[r²SCAN+rVV10] KAgTe in P4/nmm: density ρ = 5.10 g/cm³, decomposition energy (negative if stable) = 17 meV per atom
[r2SCAN] K2PtC2 in P-3m1: density ρ = 4.16 g/cm³, decomposition energy (negative if stable) = -56 meV per atom, cohesive energy of the solid = 4.70 eV per atom
[PBEsol] NaZnPO4 in I-4: density ρ = 3.26 g/cm³
[r2SCAN] AgCuSnS3 in Cc: density ρ = 4.85 g/cm³, decomposition energy (negative if stable) = 14 meV per atom, cohesive energy of the solid = 3.51 eV per atom
[r2SCAN] L12 NbRu3: density ρ = 11.33 g/cm³, decomposition energy (negative if stable) = -34 meV per atom, cohesive energy of the solid = 6.48 eV per atom, DOS at the Fermi level = 1.03 per eV per atom
[r2SCAN] B3AsSe6 in Pa-3: density ρ = 3.31 g/cm³, decomposition energy (negative if stable) = 9 meV per atom, cohesive energy of the solid = 3.85 eV per atom
[r2SCAN] CaRhSn2 in Cmcm: density ρ = 7.11 g/cm³, cohesive energy of the solid = 4.21 eV per atom, DOS at the Fermi level = 0.35 per eV per atom
[PBEsol] HfSiTe in P4/nmm: density ρ = 8.78 g/cm³, DOS at the Fermi level = 0.20 per eV per atom [observed: density 8.47 g/cm³ (calculated from lattice parameters)]
[r²SCAN+rVV10] Ag3TeSe3Cl in R3m: density ρ = 5.48 g/cm³, decomposition energy (negative if stable) = 32 meV per atom, cohesive energy of the solid = 2.88 eV per atom
[r²SCAN+rVV10] TaTeSe in P3m1: density ρ = 8.72 g/cm³, decomposition energy (negative if stable) = 50 meV per atom, cohesive energy of the solid = 5.15 eV per atom, DOS at the Fermi level = 0.63 per eV per atom
[r²SCAN+rVV10] Ga2TeSe4 in I4/m: density ρ = 5.36 g/cm³, decomposition energy (negative if stable) = -9 meV per atom, cohesive energy of the solid = 3.28 eV per atom
[r2SCAN] In4SiP in P-3m1: density ρ = 5.75 g/cm³, decomposition energy (negative if stable) = 103 meV per atom, cohesive energy of the solid = 2.96 eV per atom, DOS at the Fermi level = 0.33 per eV per atom
[r²SCAN+D4] lautite (CuAsS): density ρ = 4.97 g/cm³, decomposition energy (negative if stable) = -24 meV per atom, DOS at the Fermi level = 0.02 per eV per atom [observed: CuAsS (lautite, Pna21): density 4.9 g/cm³ (measured)]
[r²SCAN+rVV10] NO3Br in P2_1: density ρ = 2.84 g/cm³, decomposition energy (negative if stable) = 69 meV per atom, cohesive energy of the solid = 3.05 eV per atom
[r2SCAN] KLi(N3)2 in I222: density ρ = 1.82 g/cm³, decomposition energy (negative if stable) = 67 meV per atom, cohesive energy of the solid = 4.03 eV per atom
[r2SCAN] Th2PtSi3 in Imm2: density ρ = 9.83 g/cm³, decomposition energy (negative if stable) = -35 meV per atom, cohesive energy of the solid = 6.31 eV per atom, DOS at the Fermi level = 0.34 per eV per atom
[r²SCAN+rVV10] RbSbP2S6 in P2_1: density ρ = 3.02 g/cm³, decomposition energy (negative if stable) = -34 meV per atom, cohesive energy of the solid = 3.51 eV per atom
[r²SCAN+rVV10] BaZnOS in Cmcm: density ρ = 5.42 g/cm³, decomposition energy (negative if stable) = -39 meV per atom, cohesive energy of the solid = 4.55 eV per atom
[r²SCAN+rVV10] Sr2PI in R-3m: density ρ = 4.05 g/cm³, decomposition energy (negative if stable) = -75 meV per atom, cohesive energy of the solid = 3.90 eV per atom
[r²SCAN+D4] Ge(NH3)Br2 in Cm: density ρ = 3.13 g/cm³, decomposition energy (negative if stable) = 11 meV per atom
[r2SCAN] LiPd2Cu in P4/mmm: density ρ = 8.99 g/cm³, cohesive energy of the solid = 3.72 eV per atom, DOS at the Fermi level = 0.278 per eV per atom
[r²SCAN+rVV10] IOCl in P2_1: density ρ = 4.17 g/cm³, decomposition energy (negative if stable) = 109 meV per atom, cohesive energy of the solid = 2.06 eV per atom
[r2SCAN] Na6TiSi2O9 in Cmc21: density ρ = 2.70 g/cm³, decomposition energy (negative if stable) = 15 meV per atom, cohesive energy of the solid = 5.13 eV per atom
[r2SCAN] Nd4Ti3O12 in R-3: density ρ = 6.69 g/cm³, decomposition energy (negative if stable) = 15 meV per atom